crystal & space group & functional & quadrupolar coupling at the ¹²¹Sb nucleus [mm/s] \\
\hline
rhombohedral GdSbBr6 & R3 & r2SCAN+rVV10 & 0.17 \\